Calculated properties

We ran PBEsol ΔSCF on r2SCAN+rVV10 geometries on an O atom (bonded to H and O, and to Hf of the surface) of intact adsorbed H2O2 on hydroxylated monoclinic HfO2(001), with 7.6 bridging OH per nm² (coverage 0.95 per nm²) (remark: its lab check passed, but had no case like this; less sure, as electrons probably drifted into a level that the hole pulls down) and found that its BE(O 1s) relative to E_vac of the surface prior to adsorption (single-line experimental calibration) is 539.91 eV and its O 1s chemical shift referenced to the substrate's own O 1s line is 4.51 eV.

We ran PBEsol ΔSCF on r2SCAN+rVV10 geometries on an O atom (in a molecule with no bond to the surface; bonded to H and C; accepting 2 H bonds from O, donating an H bond to O) of intact adsorbed tBuOH on α-cristobalite SiO₂(101) slab with single (Q3) silanols at a coverage of 4.9 nm⁻² (adsorption density 0.61 nm⁻²) (remark: not checked against measurements) and found that its core-level O 1s binding-energy shift (relative to O bonded to H and C in gaseous tBuOH) is 0.16 eV.

We ran HSE06 on an O vacancy with added 2 F near the interface of SiO2 on Si(001) (model 3) (0.3 Å into the Si from interface 1) (remark: one site in one model; includes a wider rearrangement of the stack; not checked against measurements) and found that its total detachment energy of 2 F to free atoms at unchanged charge state 0 is 9.51 eV, its E_bind (positive = bound) referenced to 2 F atoms in vacuum, E_F = E_V of Si is 9.51 eV, its energy to remove 2 F atoms to the free-atom limit, Fermi level at the Si midgap is 9.51 eV and its energy to remove 2 F atoms to the free-atom limit, Fermi level at the bottom of the Si conduction band is 9.51 eV.

When a Cl atom (in Cl4H5HfN3Ta; bonded to Ta; Cl-Ta 2.42 Å; one of 3 alike) of the adsorbed product of the step Hf-N-H* + TaCl5 → Hf-N-TaCl4* + HCl (earlier: HfCl4 binds at N-H and loses Cl as HCl, then NH3 replaces the grafted group's Cl with NH2, releasing HCl (three times)) on β-Si₃N₄(0001) slab terminated by 6.0 NH₂ and 6.0 NH per square nanometer of surface (adsorption density 0.67 nm⁻²) is calculated with PBEsol ΔSCF on r2SCAN+rVV10 geometries (remark: not checked against measurements; the product may have lower forms), the E_B(Cl 2p3/2) minus mean E_B of the 5 Cl bonded to Ta in gaseous TaCl₅ is -3.96 eV.

We ran HSE06 on r2SCAN geometries on an O atom (bonded to 3 In and 1 Zn; 3.80 Å from the defect) at interstitial H (charge -1; as a hydroxyl; nearest metals Ga at 2.4 Å, Ga at 2.5 Å, In at 2.6 Å, In at 2.7 Å and Zn at 3.2 Å) in amorphous InGaZnO_x (In/Ga/Zn molar ratio 3/1/2) (remark: such values missed their lab check; a learned potential made the glass; it may ionize in a larger cell; metals trap two of the electrons, and in HSE06 such forms are almost never as stable as charge +1) and found that its oxygen-17 quadrupolar coupling C_Q is -2.18 MHz.

When the Nᵢ defect in ZnGaInO₄ (P2/m) (Ga and Zn ordered in rows, charge 0, spin 1/2, about Cs symmetry, nucleus: O with 1 N at 1.34 Å and 2 In at 2.15 Å, 1.34 Å from the atom with the most spin) is calculated with PBEsol on HSE06 geometries, the ¹⁷O Fermi contact term is -8.26 MHz, the ¹⁷O dipolar hyperfine coupling T (A∥ = a_iso + 2T) is -35.4 MHz and the Voronoi atomic spin population ρ is 0.201 electrons.

We ran HISS on the F_O defect in zircon-type HfSiO₄ (N↑ − N↓ equivalent to 1 μB at q = 0 and 0 μB at q = -1) (remark: one charge is never the lowest (negative U); this method missed its lab check) and found that its (0/-1) level relative to the valence band maximum is 5.55 eV and its (0/-1) level's depth below the conduction band minimum is 2.66 eV.

We ran PBEsol on HSE06 geometries on the Ca_Zr defect in monoclinic ZrO₂ (P2₁/c) (charge -1, spin 1/2, about C1 symmetry, nucleus: O with 2 Zr at 2.12 to 2.22 Å and 1 Ca at 2.28 Å, with the most spin) (remark: this charge is never the stable one) and found that its ¹⁷O Fermi contact term is -18.3 MHz, its ¹⁷O dipolar hyperfine coupling T (A∥ = a_iso + 2T) is -82.3 MHz, its ¹⁷O quadrupole coupling constant is -9.51 MHz and its Voronoi atomic spin population ρ is 0.571 electrons.

When the B_C-Si_C associate in diamond (C) (defect charge +1, point group C3v) is calculated with HSE06 at r2SCAN's lattice, the average distance between the defect B atom and 3 neighboring C atoms is 1.526 Å.

When the reaction Zr-O + NH3 → Zr-NH2 + H-O of one molecule with one Zr-O bond in Zr₂Al₂O₇ (amorphous) (one typical reaction site, bond length 2.02 Å, first shell of the attacked Zr: 7 O, of the leaving O: 1 Al and 2 Zr at 106° and 121° to the bond) is calculated with transition-state theory on r2SCAN+rVV10 (remark: not checked against measurements; a learned potential made the glass; other bonds change too; the search is unsure in glasses with a metal; the attacked bond doesn't fully break; includes a lasting rearrangement of the glass; no tunnelling or back reaction), the log10(r/s⁻¹) for the per-bond rate r at 400 °C and an equilibrium gas pressure of 1 bar is -20.0 and the log10(r/s⁻¹) for the per-bond rate r at 900 °C and an equilibrium gas pressure of 1 bar is -9.5.

When the reaction GeCl3* + H* → GeCl2* + HCl(g) (elimination from an adsorbed fragment; the group's Cl leaves with the other site's H, and its Ge atom bonds to that site) at two bonded surface atoms (Ge-GeCl3 and Ge-H) on otherwise H-covered Si(110) (1.25 nm² cell) is calculated with HSE06-D3(BJ)//r2SCAN+rVV10 with a ωB97M-V cluster correction (remark: not checked against measurements; the saddle may be that of another motion), the energy barrier is 2.19 eV, the E(TS) − E(adsorbed products) is 0.18 eV and the overall E_a (max. rise from any state to a later state, incl. desorption) is 2.24 eV.

We ran collision-limit rate theory on CCSD(T)//ωB97X-D3(BJ) on the gas-phase protolysis RhH2Cl + H2 → RhH3 + HCl (remark: the same calculation in ωB97M-V missed its lab check on rates; no saddle was found, and the real rate may be far lower) and found that its log10 of an upper limit on the rate constant (cm³ molecule⁻¹ s⁻¹) at 100 °C in the high-pressure limit is -11.6, its log10 of an upper limit on the rate constant (cm³ molecule⁻¹ s⁻¹) at 200 °C in the high-pressure limit is -11.0, its log10 of an upper limit on the rate constant (cm³ molecule⁻¹ s⁻¹) at 300 °C in the high-pressure limit is -10.6 and its log10 of an upper limit on the rate constant (cm³ molecule⁻¹ s⁻¹) at 400 °C in the high-pressure limit is -10.4.

We ran rev-vdW-DF2 on the reaction Ru(EtCp)(dmpd)* → Ru(EtCp)* + dmpd* on Ru(10-15) precovered with 5.9 O per nm² (1.69 nm² cell, dmpd: 2,4-dimethylpentadienyl) (remark: this method missed its lab check on clean surfaces' barriers; the barrier may be far too high, as the path may not begin at the reactant's lowest pose; the layer rearranges into a higher form than its reference, and a lower one may exist; the search may have missed a lower arrangement of the layer; the clean surface was searched harder than the layer) and found that its ΔE_TS relative to the clean surface (gas-phase reference for both) is 1.62 eV.

When the first-formed intermediate in the aqueous reaction of HF₂⁻ with the Sc₂O₃ model cluster Sc(OH)₂(H₂O)-OSc(OH)₂(H₂O) that breaks the scandium–oxygen bond (3 further explicit waters, etchant at 1 mol/L, a path on which the metal first binds the new group; at this point: with the bond whole and a new group other than water on the metal) is calculated with ωB97M-V/SMD//B3LYP-D4, the Wiberg bond order (WBO) of the scandium–oxygen bond to the leaving group is 0.42.

We ran G0W0@ωB97X-D3(BJ)//ωB97X-D3(BJ) on gaseous AlI3 (name: aluminium triiodide) (remark: not checked against measurements) and found that its binding energy of occupied level 2, counted from the highest, with levels of like energy grouped is 10.3 eV, its binding energy of occupied level 3, counted from the highest, with levels of like energy grouped is 11.0 eV, its binding energy of occupied level 4, counted from the highest, with levels of like energy grouped is 11.9 eV, its binding energy of occupied level 5, counted from the highest, with levels of like energy grouped is 14.2 eV, its binding energy of occupied level 6, counted from the highest, with levels of like energy grouped is 21.3 eV and its binding energy of occupied level 7, counted from the highest, with levels of like energy grouped is 21.8 eV.

We ran PBEsol on rescaled r2SCAN geometries on a freestanding (100) thin film (t = 1.34 nm) of TaC (Fm-3m) (6-layer slab) and found that its Fermi-level DOS per atom is 0.266 states/(eV atom).

We ran HSE06 on the La_Zr-V_O associate in zircon-type ZrSiO₄ (charge -2, spin 1/2, about Cs symmetry, nucleus: O with 1 Si at 1.62 Å, 1 Zr at 2.10 Å and 1 La at 2.47 Å, 5.19 Å from the atom with the most spin, mean of 2 alike) and found that its principal component of A(¹⁷O) with the smallest absolute value is -5.11 MHz, its ¹⁷O A-tensor eigenvalue of intermediate magnitude is -5.22 MHz, its ¹⁷O HFC principal value A_ii (greatest in magnitude) is -9.10 MHz and its core-polarization contribution to the ¹⁷O isotropic hyperfine coupling constant is 0.85 MHz.

We ran HSE06 on r2SCAN geometries on an O vacancy holding one H (charge 0; as H on metal; the missing O was bonded to 4 Zn; nearest metals Zn at 1.8 Å, Zn at 2.2 Å, Zn at 2.8 Å, Zn at 2.9 Å and In at 3.4 Å) in amorphous In-Ga-Zn oxide (In:Ga:Zn = 1:3:6) (remark: not checked against measurements; a learned potential made the glass; it may ionize in a larger cell; this form is never the stable one in HSE06) and found that its In, Ga and H hyperfine-induced ESR width (SD of the full spectrum about its centre) is 719.4 mT, its residual In, Ga and H hyperfine-induced ESR width without the dominant nucleus (SD of the full spectrum about its centre) is 6.9 mT and its participation ratio P of the spin distribution (~150-atom cell, whole cell = 1) is 0.027.

When the third intermediate in the aqueous cleavage of the Zr-O bond of ZrF3-OSi(OH)3 (a cluster model of a silicate of Zr) by HF with H3O⁺ (3 further explicit waters, etchant at 1 mol/L, its parts already together, a path on which the metal first binds the new group; at this point: with the bond whole and a new group other than water on the metal) is calculated with B3LYP-D4/C-PCM, the Zr-O bond distance (bond to the leaving group) is 2.328 Å.

We ran r2SCAN on Fe migration by the vacancy mechanism in Ni2Si (Pnma) (on Ni's site, paired with a vacancy of Ni, axes b < a < c) (remark: not checked against measurements) and found that its vacancy–solute binding energy, positive for attraction is 0.05 eV.

We ran transition-state theory on HSE06//r2SCAN+rVV10 with r2SCAN+rVV10's prefactor on a single zinc adatom supported on monolayer ZrS₂ in the 1T phase (remark: the same calculation in r2SCAN+rVV10 missed its lab check on barriers; the program warned about an electronic state; may depend on the cell and k-mesh) and found that its hopping rate per path in the easiest direction at 25 °C is 1.9e+11 s⁻¹ and its hopping rate per path in the easiest direction at 100 °C is 4.1e+11 s⁻¹.

We ran r2SCAN+rVV10 on the removal of one surface atom as GaCl3(g) on initially adsorbate-free β-Ga₂O₃(010) surface in a rearranged configuration, at an adsorbed HCl loading of 10.2/nm² (A = 1.37 nm² per surface cell) (remark: not checked against measurements; a rebuilt layer, which a real surface needn't reach; an upper bound) and found that its energy of removal at the most favourable site found, using surface ligands where any are needed is 1.28 eV.

We ran PW6B95-D3(BJ)//ωB97X-D3(BJ) on an intermediate of the gas-phase ligand exchange Nb(N(CH3)2)5 + BH3 → NbH(N(CH3)2)4 + BH2N(CH3)2 (total spin 0, having both the existing and the new bonds) (remark: not checked against measurements) and found that its ΔH(298 K) relative to separated reactants is -173.1 kJ/mol.

When an In atom (bonded to 5 O; to 6 O without the defect; 2.46 Å from the defect) at an O vacancy holding one H (charge +1; as H on metal; the missing O was bonded to 3 In and 1 Zn; nearest metals In at 2.1 Å, In at 2.2 Å, In at 2.5 Å, Zn at 2.7 Å and In at 3.6 Å) in amorphous InZnO_x (In/Zn = 2/1) is calculated with r2SCAN (remark: such values missed their lab check, which had only other elements; a learned potential made the glass; includes a lasting rearrangement of the glass; the sign means little, as η is near 1), the QCC C_Q for In-115 is -201 MHz and the EFG asymmetry parameter η is 0.95.